ωB97X-D3(BJ) run on gas-phase reaction H2O + cyclo[OSiH2OSiH2] → HOSiH2OSiH2OH, second reactant: a molecular model of a siloxane ring of two Si; surface modeled: silica finished: change in entropy from reactants to products at 298 K and 1 bar = -106.0 J/(mol K), zero-point vibrational energy contribution to the heat of reaction = 8.0 kJ/mol
ωB97X-D3(BJ) run on the gas-phase protolysis WOF4 + N2H4 → WO(NH2NH)F3 + HF finished: change in entropy from reactants to products at 298 K and 1 bar = -17.3 J/(mol K), zero-point vibrational energy contribution to the heat of reaction = -8.1 kJ/mol
ωB97X-D3(BJ) run on gas-phase formation of RuHCl(CO)3 and BH2Cl from RuCl2(CO)3 and BH3 via ligand exchange finished: change in entropy from reactants to products at 298 K and 1 bar = 19.9 J/(mol K), zero-point vibrational energy contribution to the heat of reaction = 4.0 kJ/mol
ωB97X-D3(BJ) run on gas-phase formation of MoH(O)2Cl and SiHCl3 from MoO2Cl2 and SiH2Cl2 via ligand exchange finished: change in entropy from reactants to products at 298 K and 1 bar = 3.8 J/(mol K), zero-point vibrational energy contribution to the heat of reaction = -2.1 kJ/mol